Simulation summary

- amorphous 3:1:2 indium-gallium-zinc oxide, H atom (of a hydroxyl; nearest O at 0.976 and 2.08 Å; its O has Zn at 2.08 Å (which has 5 O), In at 2.27 Å (6 O), In at 2.31 Å (4 O)) at interstitial H (charge -1; as a hydroxyl; nearest metals Zn at 2.3 Å, In at 2.4 Å, In at 2.7 Å, In at 2.8 Å and In at 3.0 Å): LAK on r2SCAN geometries (remark: such values missed their lab check, which had only other elements; a learned potential made the glass; metals trap two of the electrons, and in HSE06 such forms are almost never as stable as charge +1; includes a lasting rearrangement of the glass) nuclear quadrupole coupling constant C_Q of ²H 0.267 MHz, quadrupole asymmetry parameter η 0.04
- interstitial H near the interface of amorphous Al2O3 on amorphous SiO2, 2.5 Å into the amorphous Al2O3 from interface 2, bonded to 1 O at charge +1, bonded to 2 Al at charge -1: DFT-HSE06 (remark: one site in one model; a metastable level; this method missed its lab check; includes rebonding) vertical transition level relative to the a-Al₂O₃ valence band maximum, q = 0 → -1 5.89 eV, Franck-Condon relaxation energy in charge state -1 after the vertical transition from 0 3.81 eV, vertical transition level relative to the a-Al₂O₃ valence band maximum, q = -1 → 0 -0.10 eV, Franck-Condon relaxation energy in charge state 0 after the vertical transition from -1 2.19 eV, configuration-coordinate difference ΔQ between the 0 and -1 charge states 9.6 amu^½ Å
- hydrogen-free a-SiOC containing 9 at.% carbon (Si₄₂C₁₀O₆₄ cell), one HF molecule, at the minimum-energy site of one simulation cell, centre 2.62 Å from the closest atom of the guest-free glass, closest contact H···O = 1.69 Å: r2SCAN on r2SCAN+rVV10 geometries (remark: not checked against measurements; the glass is a bond-switching model; for the intact gas, which may also react with the glass) gas insertion energy E_ins (w.r.t. the free gas, negative for binding) -0.42 eV
- the gas-phase dissociative ionization e⁻ + Co(iPr-amd) → Co⁺ + iPr-amd + 2 e⁻, iPr-amd: N,N'-diisopropylacetamidinato: B2GP-PLYP-D3(BJ)//ωB97X-D3(BJ) (remark: not checked against measurements; spin-contaminated; an electronic state is unsure) thermochemical onset at 0 K 10.08 eV
- In₃AlAs₄ in P-43m, interstitial Ti atom (Tiᵢ), chemically ordered alloy: DD-RSH-CAM (remark: a lower state may be missing; a further charge may be stable; this method missed its lab check) most positive stable charge 3 e, lowest stable charge state q 0.00 e
- reaction of the HF₂⁻ anion with Si(NH₂)₃–NHBH₂ (model compound for SiBN) that cleaves the Si–N linkage in water, 3 additional explicit water molecules, 1 M etchant, associative mechanism: LC-ωPBE-D3(BJ)/SMD//B3LYP-D4 (remark: this method missed its lab check; the change with temperature is unreliable; probably overstates the barrier, as another protonated group would leave first; a lower path may exist; ωB97M-V's Si-N barriers are far below those from measured etch rates) log10 of the reaction rate per bond in 1/s from the Eyring equation at 80 °C with 1 M etchant -1.1
- gas-phase reaction Pt(acac)2 + H2 → PtH(acac) + Hacac, acac: acetylacetonato: transition-state theory on PBE0-D3(BJ) (remark: not checked against measurements; the saddle lies below the separated products; oxidative addition wasn't searched) log10 of the rate per molecule in s⁻¹ at a co-reactant partial pressure of 100 Pa and 200 °C -9.1, log10 of the rate per molecule in s⁻¹ at a co-reactant partial pressure of 100 Pa and 300 °C -6.5, log10 of the rate per molecule in s⁻¹ at a co-reactant partial pressure of 100 Pa and 400 °C -4.6
- BI₃/Mo(111): detailed balance with unit sticking on r2SCAN+rVV10//rev-vdW-DF2 (remark: the same calculation in rev-vdW-DF2 missed its lab check on binding energies) desorption rate constant at 200 °C, log10(k/s⁻¹) -14.7, desorption rate constant at 300 °C, log10(k/s⁻¹) -9.5, desorption rate constant at 400 °C, log10(k/s⁻¹) -5.9
- Y-doped polar orthorhombic ZrO₂ (Pca2₁) with Y on 6.25% of cation sites, compensating vacancies on 1.56% of O sites, and the dopants filling adjacent cation planes normal to b in turn, zero stress, Zr₃₀Y₂O₆₃ supercell, single domain, axis 1 ∥ long axis, axis 3 ∥ P (fluorite reference): r2SCAN+rVV10 (remark: not checked against measurements) e33 -1.72 C/m2, e31 -1.45 C/m2, e32 -1.94 C/m2, e15 -0.21 C/m2, e24 0.71 C/m2
- m-phase ZrO₂(010) film between TiN(001) contacts with 5.5 added oxygen atoms per square nanometer, Ti atom (bonded to 1 O at 1.98 Å and 5 N at 2.04 to 2.20 Å; 3.1 Å from the defect's centre; in the electrode's outer plane) at C on O's site (0.8 Å outside the electrode's outer plane) in a stack: LAK ΔSCF on r2SCAN geometries (remark: atoms' shifts narrowly missed their lab check; one small model of the interface; includes a wider rearrangement of the stack; atoms move off their sites) Ti 2p3/2 CEBE (zero at EF, scale calibrated to one measured line) 455.75 eV, Ti 2p core-level shift (CLS) referenced to the mean binding energy within the electrode in the absence of the defect 0.83 eV
- RP-type layered perovskite Ba₂HfO₄, epitaxial (001) film, -2% in-plane biaxial strain, I4/mmm symmetry: DFT (LDA) (remark: not checked against measurements) strain energy referenced to the fully relaxed, stress-free cell 86.4 meV per formula unit, average in-plane stress (tensile positive) -6.5 GPa
- AsH₃ on clean Si(100)-p(2×2) with buckled dimers, molecular adsorption, coverage 0.85 nm⁻²: r2SCAN+rVV10 (remark: at best metastable, as a reacted form is lower in r2SCAN+rVV10) total Bader charge summed over the adsorbate atoms, net of nuclear charge 0.07 e, vacuum energy level shift on adsorption -0.75 eV
- gaseous Mn(CO)2⁻, triplet, anion of: dicarbonylmanganese: ωB97X-D3(BJ) (remark: a ground state's spin is unsure) Mn(center)–C(ligand) distance 1.868 angstrom, angle subtended at Mn by two C atoms 180 degrees
- gas-phase reaction V(NMe2)4 → VH(NMe2)3 + MeN=CH2: r2SCAN-D4//PBE0-D3(BJ) (remark: not checked against measurements; the saddle lies below the separated products) enthalpy of activation, ΔH‡, at T = 298 K for one step 200.4 kJ mol⁻¹
- amorphous SiO₂ with an areal fluorine density of 4.1 atoms/nm², etch step (*O)SiF3 + HF(g) + NH3(g) → *OH + NH3(g) + SiF4(g) (HF breaking the last Si-O back bond, with NH3 as the proton's relay; once the site has reacted with 1 HF), at the silicon atom originally bound to fluorine at 1.56, 1.57 and 1.57 Å and to oxygen at 1.61 Å, with the 1.61 Å bond being cleaved, 1.45 nm² slab model: HSE06-D3(BJ)//r2SCAN+rVV10 with a ωB97M-V cluster correction (remark: r2SCAN+rVV10 missed its lab check on barriers; a barrierless path may exist; a higher saddle may lie on the way; one patch of a glass that a learned potential made; one site of one small amorphous model; the saddle covers only a later part of the step; the saddle covers only part of the step; the surface is metastable, as it has a lower form) Ea,rev (from adsorbed products) 0.16 eV
- bare W(110), Mo atom (in C5MoO5; bonded to 5 C, and to 4 W of the surface) of reacted Mo(CO)6 (split into C5MoO5 (on W) and CO (on W)), coverage 0.88 per nm²: PBEsol ΔSCF on r2SCAN+rVV10 geometries (remark: not checked against measurements; other products may be lower; less sure for a transition metal in a compound) Mo 3d5/2 core-level shift vs. Mo bonded to 6 C in gaseous molybdenum hexacarbonyl (adsorbate-free surface work function added) -2.19 eV
- CO adsorbed on Rh(111) with an O precoverage of 4.0 nm⁻², surface cell area 1.01 nm²: rev-vdW-DF2 (remark: the search may have missed a lower arrangement of the layer) q_Bader(ads) -0.08 e, work function shift upon adsorption 0.09 eV, highest harmonic vibrational frequency of the adsorbate 2013 1/cm
- Ti substituting for Zr in a stack of orthorhombic Hf₀.₅Zr₀.₅O₂ sandwiched between TiN(111) electrodes, at interface 1, 2.8 Å from the electrode's outer plane, bonded to 6 O, 6.3×10¹³ per cm²: LAK (remark: one site in one model; includes another atom's leaving its site; the oxide holds a little charge at the Fermi level; only its sign was checked against measurements) Δφbn (positive if EWF rises) 0.06 eV
- H₂O* + I* → HI* + OH* on Si-terminated TaSi₂(10-12): rev-vdW-DF2 (remark: this method missed its lab check; the surface itself rearranges) reaction barrier referenced to the separately adsorbed reactants 0.84 eV
- BAs in F-43m, coherent twin boundary on (111), a rotation twin: PBEsol on r2SCAN geometries fault-induced potential step ΔV (electron potential energy), crossing towards the cation face -0.028 eV
- baddeleyite-type hafnium oxide, Mo dopant on a Hf site (Mo_Hf), charge -2, spin 1, about C1 symmetry, nucleus: O with 2 Hf at 1.98 to 2.07 Å and 1 Mo at 2.17 Å, 2.17 Å from the atom with the most spin: DD-PBE0 on HSE06 geometries (remark: this charge is never the stable one) ¹⁷O isotropic hyperfine coupling constant 3.05 MHz, b(¹⁷O) in A∥ = a + 2b -1.08 MHz, ¹⁷O quadrupolar coupling constant CQ -1.71 MHz, Voronoi spin population of the atom 0.027 electrons
- reaction Ru(C2H5)Cp(CO)2* → Ru(C2H5)Cp(CO)* + CO* on Ru(0001) precovered with 3.1 C2H5 per nm², surface cell area 1.59 nm²: harmonic transition-state theory on r2SCAN+rVV10//rev-vdW-DF2 (remark: the same calculation in rev-vdW-DF2 missed its lab check on clean surfaces' barriers; the barrier may be too high, as the path starts above the reactants' lowest state; may be too fast, as any rise to the separated fragments isn't counted) log10 of the forward rate constant in s⁻¹ at 200 °C 7.1, log10 of the forward rate constant in s⁻¹ at 300 °C 8.3, log10 of the forward rate constant in s⁻¹ at 400 °C 9.0, log10 γ (reaction probability per gas-phase collision with the surface, no blocking by the layer, 300 °C) 0.0
- solid Zr(C8H13O3)4 (C8H13O3 has SMILES CC([O-])=CC(=O)OC(C)(C)C), I41/a phase, molecular solid, 2 formula units in each primitive cell: PBE0-D4//rev-vdW-DF2 (remark: the same calculation in rev-vdW-DF2 missed its lab check on differences between like compounds) magnitude of the static lattice energy (vibrations neglected) 166.9 kJ mol⁻¹, Δ_subH at 298 K 162.7 kJ mol⁻¹, D4 dispersion correction to the static sublimation energy 184.4 kJ mol⁻¹
- gaseous Al(dmae), name: (2-dimethylaminoethoxo)aluminium: r2SCAN-D4//ωB97X-D3(BJ) (remark: not checked against measurements) vertical IP 6.93 eV, adiabatic ionisation energy 6.54 eV